Calculated properties

formula & space group & system & method & ionization energy [eV] \\
\hline
CuBiSF2 & Cmcm & (110) surface, 14.7 Å film & r2SCAN & 5.57 \\